Simulation summary

According to optB88-vdW, the neutral V$_{Sn}$ defect (next to 6 As) in Sn$_2$AsTe in P-3m1 (36-atom cell) has a density of states within about 0.4 eV of the Fermi energy of 0.459 states/eV per atom.